Simulation summary

Hf2TaPtS8 [P3m1]; rVV10; compression modulus: 44 GPa